| compound | functional | remark | total spin magnetisation (q = -2) [Bohr magnetons] | shortest Ga–S bond length, charge state -2 [Å] | Bader charge of the Ga atom in charge state -2 [e] |
|---|---|---|---|---|---|
| Ga substitutional at the Mo site of freestanding single-layer 2H-MoS₂ | HSE | such sites, shapes and spins missed their lab check | 1 | 2.38 | 1.39 |